Computed values

With Boltzmann equation in r²SCAN, we obtain for Mg3WN4 (space group No. 31) a Wigner coherence term as a fraction of the total lattice thermal conductivity at 300 K (r2SCAN, Boltzmann transport) of 0.63 %, a lattice thermal conductivity anisotropy ratio κ_max/κ_min at 300 K (BTE, r2SCAN) of 1.32, a smallest principal value of the lattice thermal conductivity tensor at 300 K calculated with the r²SCAN functional of 31.68 W m-1 K-1, a r2SCAN BTE mode-averaged phonon linewidth normalized by frequency at 300 K of 0.66 % and an average lattice thermal conductivity at 300 K from the Boltzmann transport equation with r2SCAN of 37.40 W m-1 K-1.
Calculations on Cu2Al2Te3Se (space group No. 5) with Boltzmann equation in r²SCAN yield a Wigner coherence term as a fraction of the total lattice thermal conductivity at 300 K (r2SCAN, Boltzmann transport) of 0.92 %, a lattice thermal conductivity anisotropy ratio κ_max/κ_min at 300 K (BTE, r2SCAN) of 1.15, a minimum over directions of the lattice thermal conductivity κ_l at 300 K from r2SCAN Boltzmann transport of 7.08 W m-1 K-1, a r2SCAN BTE mode-averaged phonon linewidth normalized by frequency at 300 K of 1.44 % and an average lattice thermal conductivity at 300 K from the Boltzmann transport equation with r2SCAN of 7.67 W m-1 K-1.
Calculations on Bi2Te (space group No. 164) with Boltzmann equation in r²SCAN+rVV10 yield a Wigner coherence term as a fraction of the total lattice thermal conductivity at 300 K (r2SCAN, Boltzmann transport) of 6.19 % and a r2SCAN+vdW average phonon linewidth-to-frequency ratio at 300 K of 1.5 %.
With Boltzmann equation in r²SCAN, we obtain for Cu3AsSe2S2 (space group Pmn21) a Wigner coherence term as a fraction of the total lattice thermal conductivity at 300 K (r2SCAN, Boltzmann transport) of 5.47 % and a mean fractional phonon linewidth ⟨Γ/ω⟩ at T = 300 K from r²SCAN of 3.3 %.
Calculations on Gd3InO6 (space group No. 148) with Boltzmann equation in r²SCAN yield a Wigner coherence term as a fraction of the total lattice thermal conductivity at 300 K (r2SCAN, Boltzmann transport) of 4.21 % and a r2SCAN BTE mode-averaged phonon linewidth normalized by frequency at 300 K of 1.73 %.
With Boltzmann equation in r²SCAN, we obtain for chalcopyrite BeGeAs2 a Wigner coherence term as a fraction of the total lattice thermal conductivity at 300 K (r2SCAN, Boltzmann transport) of 0.30 %, a lattice thermal conductivity anisotropy ratio κ_max/κ_min at 300 K (BTE, r2SCAN) of 1.03, a minimum over directions of the lattice thermal conductivity κ_l at 300 K from r2SCAN Boltzmann transport of 45.22 W m-1 K-1, a mean fractional phonon linewidth ⟨Γ/ω⟩ at T = 300 K from r²SCAN of 0.2 % and an average lattice thermal conductivity at 300 K from the Boltzmann transport equation with r2SCAN of 46.00 W m-1 K-1.
Calculations on BaGeSi3O9 (space group No. 188) with Boltzmann equation in r²SCAN yield a Wigner coherence term as a fraction of the total lattice thermal conductivity at 300 K (r2SCAN, Boltzmann transport) of 11.00 %, a lattice thermal conductivity anisotropy ratio κ_max/κ_min at 300 K (BTE, r2SCAN) of 2.11, a minimum over directions of the lattice thermal conductivity κ_l at 300 K from r2SCAN Boltzmann transport of 3.18 W m-1 K-1, a mean fractional phonon linewidth ⟨Γ/ω⟩ at T = 300 K from r²SCAN of 1.5 % and an average lattice thermal conductivity at 300 K from the Boltzmann transport equation with r2SCAN of 4.36 W m-1 K-1.
With Boltzmann equation in r²SCAN, we obtain for Cu2Ga2SeS3 (space group No. 5) a Wigner coherence term as a fraction of the total lattice thermal conductivity at 300 K (r2SCAN, Boltzmann transport) of 1.37 %, a lattice thermal conductivity anisotropy ratio κ_max/κ_min at 300 K (BTE, r2SCAN) of 1.22, a minimum over directions of the lattice thermal conductivity κ_l at 300 K from r2SCAN Boltzmann transport of 8.29 W m-1 K-1, a mean fractional phonon linewidth ⟨Γ/ω⟩ at T = 300 K from r²SCAN of 2.5 % and an avg. lattice thermal conductivity (LTC) at 300 K with the r2SCAN meta-GGA of 9.31 W m-1 K-1.
With Boltzmann equation in r²SCAN, we obtain for monoclinic HfO2 (space group No. 14) a Wigner coherence term as a fraction of the total lattice thermal conductivity at 300 K (r2SCAN, Boltzmann transport) of 2.87 %, a lattice thermal conductivity anisotropy ratio κ_max/κ_min at 300 K (BTE, r2SCAN) of 1.34, a minimum over directions of the lattice thermal conductivity κ_l at 300 K from r2SCAN Boltzmann transport of 10.30 W m-1 K-1, a mean fractional phonon linewidth ⟨Γ/ω⟩ at T = 300 K from r²SCAN of 1.4 % and an avg. lattice thermal conductivity (LTC) at 300 K with the r2SCAN meta-GGA of 12.34 W m-1 K-1. Experimentally, it has a thermal conductivity of 1.14 W/(m K) (monoclinic).
Calculations on ZnMnTi2O6 (space group No. 146) with Boltzmann equation in r²SCAN yield a Wigner coherence term as a fraction of the total lattice thermal conductivity at 300 K (r2SCAN, Boltzmann transport) of 9.32 % and a mean fractional phonon linewidth ⟨Γ/ω⟩ at T = 300 K from r²SCAN of 3.0 %.
With Boltzmann equation in r²SCAN+rVV10, we obtain for Mg2Sn2SbP3 (space group No. 5) a Wigner coherence term as a fraction of the total lattice thermal conductivity at 300 K (r2SCAN, Boltzmann transport) of 0.62 %, a r2SCAN+rVV10 anisotropy ratio (max/min) of the lattice thermal conductivity at 300 K of 1.2, a lowest directional κ_L at 300 K (r2SCAN+vdW) of 9.67 W m-1 K-1, a r2SCAN+vdW average phonon linewidth-to-frequency ratio at 300 K of 0.9 % and an average lattice thermal conductivity at 300 K from the Boltzmann transport equation with r2SCAN of 10.86 W m-1 K-1.
With Boltzmann equation in r²SCAN, we obtain for Sc4In2O9 (space group No. 165) a Wigner coherence term as a fraction of the total lattice thermal conductivity at 300 K (r2SCAN, Boltzmann transport) of 6.09 %, a lattice thermal conductivity anisotropy ratio κ_max/κ_min at 300 K (BTE, r2SCAN) of 1.05, a smallest principal value of the lattice thermal conductivity tensor at 300 K calculated with the r²SCAN functional of 9.49 W m-1 K-1, a r2SCAN BTE mode-averaged phonon linewidth normalized by frequency at 300 K of 1.65 % and an average lattice thermal conductivity at 300 K from the Boltzmann transport equation with r2SCAN of 9.66 W m-1 K-1.
With Boltzmann equation in r²SCAN, we obtain for BaZn2O3 (space group Immm) a Wigner coherence term as a fraction of the total lattice thermal conductivity at 300 K (r2SCAN, Boltzmann transport) of 9.90 %, a ratio of the largest to the smallest principal lattice thermal conductivity at 300 K calculated with r2SCAN of 1.1, a smallest principal value of the lattice thermal conductivity tensor at 300 K calculated with the r²SCAN functional of 3.90 W m-1 K-1, a mean fractional phonon linewidth ⟨Γ/ω⟩ at T = 300 K from r²SCAN of 4.8 % and an average lattice thermal conductivity at 300 K from the Boltzmann transport equation with r2SCAN of 4.07 W m-1 K-1.
With Boltzmann equation in r²SCAN+rVV10, we obtain for Cu2InGaTe4 (space group I-4) a Wigner coherence term as a fraction of the total lattice thermal conductivity at 300 K (r2SCAN, Boltzmann transport) of 1.06 %, a lattice thermal conductivity anisotropy ratio κ_max/κ_min at 300 K (BTE, r2SCAN) of 1.07, a minimum over directions of the lattice thermal conductivity κ_l at 300 K from r2SCAN Boltzmann transport of 8.10 W m-1 K-1, a r2SCAN BTE mode-averaged phonon linewidth normalized by frequency at 300 K of 1.21 % and an average lattice thermal conductivity at 300 K from the Boltzmann transport equation with r2SCAN of 8.50 W m-1 K-1.
Calculations on Sr3Al2O6 (space group No. 139) with Boltzmann equation in r²SCAN yield a Wigner coherence term as a fraction of the total lattice thermal conductivity at 300 K (r2SCAN, Boltzmann transport) of 5.47 %, a lattice thermal conductivity anisotropy ratio κ_max/κ_min at 300 K (BTE, r2SCAN) of 1.62, a minimum over directions of the lattice thermal conductivity κ_l at 300 K from r2SCAN Boltzmann transport of 6.32 W m-1 K-1, a r2SCAN BTE mode-averaged phonon linewidth normalized by frequency at 300 K of 1.78 %, an average lattice thermal conductivity at 300 K from the Boltzmann transport equation with r2SCAN of 8.93 W m-1 K-1 and a mean phonon thermal conductivity κ_ph at 300 K and 20 nm grain size calculated with the r2SCAN functional of 4.56 W m-1 K-1.
With Boltzmann equation in r²SCAN, we obtain for Nb3Sb2Te5 (space group No. 217) a Wigner coherence term as a fraction of the total lattice thermal conductivity at 300 K (r2SCAN, Boltzmann transport) of 2.00 %, a lattice thermal conductivity anisotropy ratio κ_max/κ_min at 300 K (BTE, r2SCAN) of 1.00, a minimum over directions of the lattice thermal conductivity κ_l at 300 K from r2SCAN Boltzmann transport of 9.98 W m-1 K-1, a r2SCAN BTE mode-averaged phonon linewidth normalized by frequency at 300 K of 0.50 % and an avg. lattice thermal conductivity (LTC) at 300 K with the r2SCAN meta-GGA of 9.98 W m-1 K-1.
With Boltzmann equation in r²SCAN, we obtain for FeB2 (space group No. 62) a Wigner coherence term as a fraction of the total lattice thermal conductivity at 300 K (r2SCAN, Boltzmann transport) of 0.00 %, a lattice thermal conductivity anisotropy ratio κ_max/κ_min at 300 K (BTE, r2SCAN) of 1.13, a minimum over directions of the lattice thermal conductivity κ_l at 300 K from r2SCAN Boltzmann transport of 50.54 W m-1 K-1, a r2SCAN BTE mode-averaged phonon linewidth normalized by frequency at 300 K of 0.40 % and an avg. lattice thermal conductivity (LTC) at 300 K with the r2SCAN meta-GGA of 53.05 W m-1 K-1.
With Boltzmann equation in r²SCAN, we obtain for Sr3Si2As4 (space group No. 15) a Wigner coherence term as a fraction of the total lattice thermal conductivity at 300 K (r2SCAN, Boltzmann transport) of 6.00 %, a lattice thermal conductivity anisotropy ratio κ_max/κ_min at 300 K (BTE, r2SCAN) of 1.44, a minimum over directions of the lattice thermal conductivity κ_l at 300 K from r2SCAN Boltzmann transport of 2.66 W m-1 K-1, a r2SCAN BTE mode-averaged phonon linewidth normalized by frequency at 300 K of 1.00 % and an avg. lattice thermal conductivity (LTC) at 300 K with the r2SCAN meta-GGA of 3.2 W m-1 K-1.
With Boltzmann equation in r²SCAN, we obtain for TmCuO2 (space group No. 166) a Wigner coherence term as a fraction of the total lattice thermal conductivity at 300 K (r2SCAN, Boltzmann transport) of 0.47 %, a lattice thermal conductivity anisotropy ratio κ_max/κ_min at 300 K (BTE, r2SCAN) of 1.18, a minimum over directions of the lattice thermal conductivity κ_l at 300 K from r2SCAN Boltzmann transport of 20.58 W m-1 K-1, a r2SCAN BTE mode-averaged phonon linewidth normalized by frequency at 300 K of 1.43 % and an avg. lattice thermal conductivity (LTC) at 300 K with the r2SCAN meta-GGA of 21.8 W m-1 K-1.
With Boltzmann equation in r²SCAN+rVV10, we obtain for zinc-blende GaSb (space group No. 216) a Wigner coherence term as a fraction of the total lattice thermal conductivity at 300 K (r2SCAN, Boltzmann transport) of 0.43 %, a lattice thermal conductivity anisotropy ratio κ_max/κ_min at 300 K (BTE, r2SCAN) of 1.00, a minimum over directions of the lattice thermal conductivity κ_l at 300 K from r2SCAN Boltzmann transport of 37.70 W m-1 K-1, a r2SCAN BTE mode-averaged phonon linewidth normalized by frequency at 300 K of 0.48 % and an isotropically averaged lattice contribution to the thermal conductivity at 300 K (vdW-corrected r2SCAN) of 37.7 W m-1 K-1. When it is measured, the thermal conductivity is 33 W/(m K) (zincblende, 298 K).
With Boltzmann equation in r²SCAN, we obtain for TlGaO2 (space group No. 46) a Wigner coherence term as a fraction of the total lattice thermal conductivity at 300 K (r2SCAN, Boltzmann transport) of 16.51 %, a lattice thermal conductivity anisotropy ratio κ_max/κ_min at 300 K (BTE, r2SCAN) of 1.06, a minimum over directions of the lattice thermal conductivity κ_l at 300 K from r2SCAN Boltzmann transport of 1.62 W m-1 K-1, a r2SCAN BTE mode-averaged phonon linewidth normalized by frequency at 300 K of 4.62 % and an average lattice thermal conductivity at 300 K from the Boltzmann transport equation with r2SCAN of 1.66 W m-1 K-1.
Calculations on Cd2SnSiP4 (space group No. 82) with Boltzmann equation in r²SCAN+rVV10 yield a Wigner coherence term as a fraction of the total lattice thermal conductivity at 300 K (r2SCAN, Boltzmann transport) of 0.00 %, a lattice thermal conductivity anisotropy ratio κ_max/κ_min at 300 K (BTE, r2SCAN) of 1.18, a minimum over directions of the lattice thermal conductivity κ_l at 300 K from r2SCAN Boltzmann transport of 10.66 W m-1 K-1, a r2SCAN+vdW average phonon linewidth-to-frequency ratio at 300 K of 1.0 % and an average lattice thermal conductivity at 300 K from the Boltzmann transport equation with r2SCAN of 11.91 W m-1 K-1.
With Boltzmann equation in r²SCAN, we obtain for HgBe3Te4 (space group No. 215) a Wigner coherence term as a fraction of the total lattice thermal conductivity at 300 K (r2SCAN, Boltzmann transport) of 1.52 %, a lattice thermal conductivity anisotropy ratio κ_max/κ_min at 300 K (BTE, r2SCAN) of 1.00, a minimum over directions of the lattice thermal conductivity κ_l at 300 K from r2SCAN Boltzmann transport of 6.60 W m-1 K-1, a r2SCAN BTE mode-averaged phonon linewidth normalized by frequency at 300 K of 1.02 % and an avg. lattice thermal conductivity (LTC) at 300 K with the r2SCAN meta-GGA of 6.6 W m-1 K-1.
Calculations on PbSiTeO6 (space group No. 149) with Boltzmann equation in r²SCAN yield a Wigner coherence term as a fraction of the total lattice thermal conductivity at 300 K (r2SCAN, Boltzmann transport) of 3.21 %, a lattice thermal conductivity anisotropy ratio κ_max/κ_min at 300 K (BTE, r2SCAN) of 2.64, a minimum over directions of the lattice thermal conductivity κ_l at 300 K from r2SCAN Boltzmann transport of 2.64 W m-1 K-1, a r2SCAN BTE mode-averaged phonon linewidth normalized by frequency at 300 K of 1.27 % and an avg. lattice thermal conductivity (LTC) at 300 K with the r2SCAN meta-GGA of 5.5 W m-1 K-1.